First-principles data

[optB88-vdW//rev-vdW-DF2] surface reaction Rh(CH2CHCH2)2(ads) + H(ads) → Rh(CH2CHCH2)(ads) + CH3CHCH2(ads) on the Si-terminated (011) surface of MnP-type RhSi (lattice parameters b < a < c) (remark: the same calculation in rev-vdW-DF2 missed its lab check; the saddle is only one stage's, and another may be higher; DFT didn't follow the whole path): barrier height from the separately adsorbed reactants = 0.84 eV
[rev-vdW-DF2] the reaction MoOCl4* + Si* → MoOCl3* + SiCl* on Si-terminated tetragonal MoSi2(112) precovered with 16.9 Si per nm², 1.24 nm² cell (remark: this method missed its lab check on clean surfaces' barriers; the surface itself rearranges; the layer rearranges into a lower form than its reference; the layer has a lower arrangement that the search missed; the barrier may be too high, as the path starts above the reactants' lowest state; the barrier may be too low, as DFT didn't follow the whole path; DFT didn't follow the whole path): barrier height from the separately adsorbed reactants = 1.15 eV
[RPBE//rev-vdW-DF2] the reaction Ta(CH3)Br4* + H* → TaBr4* + CH4* on Al-terminated Al3Ta(110) (remark: a lower minimum lies just before the saddle): barrier height from the separately adsorbed reactants = 0.53 eV
[rev-vdW-DF2] elementary step cyclo[CCH(O)CH2CHCHCH]* + O* -> cyclo[CCH(O)CHCHCHCH]* + OH* on the Ru(10-11) surface (remark: this method missed its lab check; a much lower path may exist): barrier height from the separately adsorbed reactants = 1.64 eV
[RPBE//rev-vdW-DF2] C2H2 + O → CHC + OH reaction with all species adsorbed on Mo(110): barrier height from the separately adsorbed reactants = 1.81 eV
[RPBE//rev-vdW-DF2] CH2CCCH2CHC + O → CH2CCCHCHC + OH reaction with all species adsorbed on Ir(211): barrier height from the separately adsorbed reactants = 1.65 eV
[optB88-vdW//rev-vdW-DF2] reaction RhCl(PF3)2* + H* → Rh(PF3)2* + HCl* on the Al/Rh-terminated RhAl(110) surface (remark: the same calculation in rev-vdW-DF2 missed its lab check; only an estimate, as no saddle converged; the top lies below the separated reactants or products): barrier height from the separately adsorbed reactants = 0.50 eV
[rev-vdW-DF2] TiBr4* + SiH3* → TiBr3* + SiH3Br* step on the (111) surface of C54-phase TiSi2 with Si termination (remark: this method missed its lab check): barrier height from the separately adsorbed reactants = 0.40 eV
[optB88-vdW//rev-vdW-DF2] CoCl_ads + H_ads -> Co_ads + HCl_ads on CoSi2(111) (Si-terminated) (remark: the same calculation in rev-vdW-DF2 missed its lab check): barrier height from the separately adsorbed reactants = 1.32 eV
[RPBE//rev-vdW-DF2] the reaction Ti(NH2)Cl2* + H* → Ti(NH2)Cl* + HCl* on N/Ti-terminated TiN(100) (remark: only an estimate, as no saddle converged; a reactant or product has no intact minimum): barrier height from the separately adsorbed reactants = 1.93 eV
[optB88-vdW//rev-vdW-DF2] reaction Co(EtCp)2* + H* → Co(EtCp)* + EtCpH* on Al/Co-terminated CoAl(110), EtCpH: 1-ethylcyclopentadiene (remark: the same calculation in rev-vdW-DF2 missed its lab check; DFT didn't follow the whole path): barrier height from the separately adsorbed reactants = 1.25 eV
[rev-vdW-DF2] NH3 + F → NH2 + HF reaction with all species adsorbed on Co(0001) (remark: this method missed its lab check): barrier height from the separately adsorbed reactants = 0.83 eV
[RPBE//rev-vdW-DF2] the reaction CH3CHC(O)CHCHCHC* + O* → CH2CHC(O)CHCHCHC* + OH* on Rh(111) (remark: the barrier may be too low, as DFT didn't follow the whole path): barrier height from the separately adsorbed reactants = 1.26 eV
[RPBE//rev-vdW-DF2] elementary step Al(CH3)2ClF* + TiF3* → Ti(CH3)F3* + Al(CH3)ClF* on the Al-terminated (110) surface of γ-TiAl (remark: may include the slab's own magnetism; the saddle is only one stage's, and another may be higher; the barrier may be too low, as DFT didn't follow the whole path; DFT didn't follow the whole path): barrier height from the separately adsorbed reactants = 0.93 eV
[RPBE//rev-vdW-DF2] CH3C(N)NCHO + O → CH3C(N)NCO + OH reaction with all species adsorbed on Cu(111): barrier height from the separately adsorbed reactants = 1.55 eV
[RPBE//rev-vdW-DF2] CHCHCHCHCH + O → CHCHCHCHC + OH reaction with all species adsorbed on W(110): barrier height from the separately adsorbed reactants = 1.25 eV